LAK ΔSCF on r2SCAN geometries gives an In atom (neighbours O at 2.08, 2.11, 2.14, 2.14 and 2.20 Å; nearest metal In at 3.15 Å; 2.43 Å from the defect) at an O vacancy (charge +2; the missing O was bonded to 4 In; nearest metals In at 2.3 Å, In at 2.4 Å, In at 2.4 Å, In at 2.8 Å and In at 3.4 Å) in amorphous In-Ga-Zn oxide (In:Ga:Zn = 10:1:1) (remark: not checked against measurements; a learned potential made the glass; without the cell's charged background, about 0.2 eV higher per unit of positive charge) a core-level In 3d binding-energy shift (relative to its element's mean in the defect-free film) of 0.33 eV.
HSE06 predicts that a regular Si-Si bond near the SiO2/Si(001) interface (model 2) (1.9 Å from interface 1 into the Si, bonds to 2 O and 2 Si) (remark: one site in one model; this method missed its lab check) has an isotropic Si-29 hyperfine coupling of the atom with the most spin (charge state +1) of -335.6 MHz.